With rev-vdW-DF2, we obtain for Ir(100) with adsorbed CCHCHCHCO a shortest bond from adsorbate C to surface Ir of 2.01 Å, a longest C-C bond length within the adsorbate of 1.51 Å, a C-H bond length within the adsorbate of 1.10 Å and a C-O bond length within the adsorbate of 1.21 Å.